Simulation summary

Task: estimate the VASP (RPBE) result for Pt/Rh/Ru(0001) under −0.3% strain.
Answer: d-band centroid -2.25 eV, lowest energy of exchange with the subsurface layer 0.40 eV, signed deviation of OH from the scaling relation 0.27 eV, ORR overpotential 0.402 V and overpotential for the hydrogen evolution reaction 0.02 V

Task: estimate the DFT code (HSE06) result for h-BN with C substitutions at B sites (0,0), (1,0), (2,0) and N sites (-1,-1), (0,0), (1,-1) under an applied strain of (−1%, −1%).
Answer: zero-phonon line 1.942 eV, Huang-Rhys factor S 2.53, Stark dipole moment 16.9 D and excitation energy of the triplet state 1.41 eV

Q: What does HSE06 give for ilmenite-type SnCdO3?
A: The theoretical bandgap is 2.8 eV.
As measured, it has a band gap of 3.07 eV (ilmenite).

Task: estimate the HSE06 result for Tl3AsS4 [R3m].
Answer: theoretical bandgap 2.0 eV
In the lab, Tl3AsS4 (Pnma) shows a band gap of 1.8 eV.

Q: What does HSE06 give for hexagonal AuCeSb [P63/mmc]?
A: The theoretical bandgap is 0.0 eV.

Task: estimate the r²SCAN result for hexagonal CuNiLa [P-6m2].
Answer: atomic volume 20 Å³/atom

Q: What does PBE with harmonic solubility and trapping give for D in an Rh-based matrix with 1000 ppm Ir solute (T = 150 °C)?
A: The log₁₀[KS,app/(mol m⁻³ Pa^−½)] is -3.25.

Q: What does GGA-PBEsol give for 4H-SiC (thickness 20 µm, doping 7e15 cm⁻³)?
A: The mixing enthalpy ΔH_mix relative to the binaries is 0.0 meV per atom.

Task: estimate the r²SCAN result for a (001)-oriented surface of tetragonal SnAu3Sc4Ba [P4/nmm].
Answer: γ_surf 0.3 J m⁻²

Task: estimate the r2SCAN+rVV10 result for a (11-20)-oriented surface of trigonal TaNa3Br2F6 [P-3].
Answer: γ_surf 0.2 J m⁻²

Task: estimate the HSE06+D3 result for Zn2ScO2N [Cmcm].
Answer: theoretical bandgap 2.9 eV

Task: estimate the DFT code (PBEsol) result for Si: silicon with 2 C and 1 O added, and 2 Si removed, structure 77c6bd.
Answer: energy change from the start -0.25 eV

Q: What does r2SCAN+U give for rhombohedral MoTeO6 [R-3]?
A: The D_calc is 5.50 g/cm3 and the energy above the convex hull of competing phases is 53 meV per atom.

Q: What does r²SCAN give for hexagonal Ni2LuErI [P63mc]?
A: The atomic volume is 22 Å³/atom.

Q: What does r2SCAN+rVV10 give for cubic TaCs3S4 [I-43m]?
A: The D_calc is 4.05 g/cm3, the energy above the convex hull of competing phases is 69 meV per atom and the E_coh is 4.33 eV atom⁻¹.

Q: What does GGA-PBE give for cubic TcNbSb [F-43m]?
A: The formation energy is 0.0 eV atom⁻¹.

Task: estimate the the study of a defect (r2SCAN, against HSE06's band edges) result for interstitial H in CdBeTe2 [I-42d].
Answer: defect formation energy E_f (EF at midgap, most favorable chemical potentials) 1.74 eV

Q: What does r2SCAN+rVV10 give for GeTaS4 [P3m1]?
A: The atomic volume is 20 Å³/atom.

Task: estimate the r2SCAN+rVV10 result for cubic KHF2 [Pa-3].
Answer: magnetic moment per atom 0.0 μB per atom

Task: estimate the GGA-PBE result for the oxygen-bridged dimer of Si (left) and Si(O) (right), each capped with fluorine, subjected to +1% strain.
Answer: strain and steric energy penalty 0.43 eV per dimer and ionization potential (IP) 6.42 eV

Q: What does r²SCAN give for a (0001)-oriented surface of trigonal SrNa2O2 [P-3m1]?
A: The γ_surf is 0.3 J m⁻².

Task: estimate the r²SCAN result for Dy3Y2Pd2Pb [C2/m].
Answer: atomic volume 26 Å³/atom

Task: estimate the r²SCAN result for rhombohedral La4Ba3O9 [R-3m].
Answer: theoretical lowest direct bandgap 3.37 eV

Task: estimate the r2SCAN+rVV10 result for orthorhombic MgErNaCl6 [Fdd2].
Answer: atomic volume 26 Å³/atom

Task: estimate the r²SCAN result for a (0001)-oriented surface of trigonal Sn2GaNi2 [P-3m1] (non-spin-polarized).
Answer: electron work function 4.6 eV

Q: What does r2SCAN+rVV10 give for orthorhombic Tl3RbO2F4 [Pmc21]?
A: The magnetic moment per atom is 0.0 μB per atom.

Task: estimate the RPBE result for a (0001)-oriented surface of hexagonal Ba2LiP [P63/mmc].
Answer: DFT-RPBE adsorption energy Ead of molecularly adsorbed N2 -0.70 eV

Task: estimate the DFT code (PBEsol) result for GaN: GaN with 1 Al and 2 H added, and 1 Ga removed, in charge state +2, structure 7a0de5.
Answer: energy change from the start -0.18 eV

Q: What does r²SCAN give for trigonal Hf2PdS6 [P-3m1]?
A: The theoretical bandgap is 1.1 eV.

Task: estimate the DD-RSH-CAM result for rhombohedral Li4NaCl5 [R-3m].
Answer: offset of the lowest direct gap above the band gap calculated with DD-RSH-CAM 0.00 eV

Task: estimate the r²SCAN result for Zr4Te3 [C2/m].
Answer: formation energy -0.9 eV atom⁻¹

Task: estimate the r2SCAN+rVV10 result for TiO2-II [Pbcn].
Answer: D_calc 4.35 g/cm3, energy above the convex hull of competing phases -148 meV per atom and E_coh 6.92 eV atom⁻¹
As measured, it has a density of 4.37 g/cm³ (srilankite). As measured, TiO2 (phase not stated) has a cohesive energy of 6.609 eV per atom (standard enthalpy of atomisation at 298 K).